Compound & Symmetry & Case & Method & Remark & Result & experiment \\
\hline
TiNbN₂ & Pmm2 & - & PBEsol & - & density of states within about 0.2 eV of the Fermi level 0.602 states/eV per atom; mean Fermi velocity 2.832 10⁵ m/s & - \\
CuGaSTe & R3m & - & PBEsol & - & formation energy -0.34 eV per atom & - \\
TaNb₅N₆ & Imm2 & under uniaxial strain of -3% in the [001] direction & PBEsol & - & density of states within about 0.4 eV of the Fermi level 0.125 states/eV per atom; energy relative to the unstrained cell 16.32 meV/atom; uniaxial stress, positive in tension -16.56 GPa & - \\
ordered PbS₀.₅Se₀.₅ & R3̄m & - & LDA & - & volume 26.3 Å³ per atom & - \\
pyrite-type RuTe₂ & - & +3% equibiaxial strain in (001), other strain components zero & PBE+rVV10L & doubtful: the gap is so narrow that the bands may be crossed or inverted & calculated smallest direct gap 0.362 eV & - \\
TiMo₇ & C2/m & under uniaxial strain of -2% in the [001] direction & LDA & - & volume 14.9 Å³ per atom & - \\
VSe & Fm-3m & started as R-3m & PET-OMat-S (machine-learned potential) & not the ground state & energy relative to the rocksalt structure 0.15 meV/atom & - \\
ordered SnS₁.₂₅Se₀.₇₅ & Cm & Cm-type order, 33% pairs of dissimilar atoms & PBE+D3(BJ) & - & lattice constant a 24.41 Å; lattice constant b 3.734 Å; lattice constant c 6.461 Å; density 5.100 g/cm³; mean distance to the nearest neighbour 2.624 Å; β of the conventional cell 105.3 ° & - \\
ordered Hf₀.₂₅Zr₀.₇₅Si₀.₇₅Ge₀.₂₅ & Pm & - & MACE-MPA-0 (machine-learned potential) & - & formation energy -0.88 eV per atom & - \\
CoAgCu₃ & Imm2 & under uniaxial strain of -1.5% in the [010] direction & PBE & - & volume 13.0 Å³ per atom & - \\
CuNi & R3̄m & in the unit cell of PdNi & rVV10 & - & magnetic moment 0.09 μB per atom & - \\
ordered Ba₀.₅Sr₀.₅TaO₃ & P4/mmm & under uniaxial strain of -1.6% in the [100] direction & PBEsol & doubtful: the k-mesh, or the interpolation on it, may be too coarse & density of states at the Fermi level 0.245 states/eV per atom & - \\
Al & - & initial structure: I4/mmm & revPBE+D3(BJ) & - & bulk modulus 94 GPa & bulk modulus 70 GPa (approximate) \\
Mg₄Ta₂Se₉ & P3̄c1 & - & HSE06@PBE & - & calculated band gap 1.35 eV & - \\
HfCrSb₂ & P3̄m1 & ε_biax = -1% in the (0001) plane & PET-OMat-S (machine-learned potential) & - & volume 22.6 Å³ per atom & - \\
Pd & - & - & r2SCAN & - & elastic constant C44 64.80 GPa; Poisson's ratio (Hill average) 0.395; longitudinal speed of sound in a polycrystal 4.554 km/s; transverse speed of sound in a polycrystal 1.895 km/s; elastic Debye temperature 259.1 K & C44 72 GPa (fcc, 300 K), Poisson's ratio 0.39 (fcc, 298 K, annealed), longitudinal speed of sound 4540 m/s (fcc, 293 K), transverse speed of sound 1932 m/s (polycrystal, 293 K), Debye temperature 275 K (fcc, 298 K, calorimetric) \\
Pt₂MnSe₃ & P3̄m1 & - & PET-OMat-S (machine-learned potential) & without LO-TO splitting & highest zone-center phonon 235 cm⁻¹ & - \\
Sn4C9Si3 & P3m1 & +0.8% biaxial strain in the (0001) plane & r2SCAN+SOC & - & density of states within about 0.4 eV of the Fermi level 0.147 states/eV per atom & - \\
MgZnSi2N4 & P21 & +1.6% uniaxial strain along [100] & PET-OMAD-S+D3(BJ) (machine-learned potential) & - & volume 10.3 Å³ per atom & - \\
SnSi3O8 & C2 & +1% biaxial strain in the (001) plane & PBE & - & electron effective mass 0.81 electron masses & - \\
La2GaAlO6 & R-3 & - & HSEsol & - & calculated band gap 5.91 eV & - \\
Pb6SeTe5 & C2/m & +1.2% biaxial strain in the (100) plane & PET-OMAD-S (machine-learned potential) & - & volume 32.8 Å³ per atom & - \\
ZnMn2O4 & I41/a & - & r2SCAN & not the ground state & calculated band gap 0.54 eV & ZnMn2O4 (spinel, I41/amd): band gap 1.7 eV (p-type) \\
FePtNi₄ & P3m1 & ε_biax = -1% in the (0001) plane & PBEsol & - & volume 11.4 Å³ per atom & - \\